Calculated properties

HfRuSb (space group F-43m) was studied in DFT-r2SCAN, where its C_abs/V of a small sphere in water (400–700 nm) equals 5.6 μm²/μm³ and its C_abs/V of a small sphere in water (700–1350 nm) equals 9.3 μm²/μm³.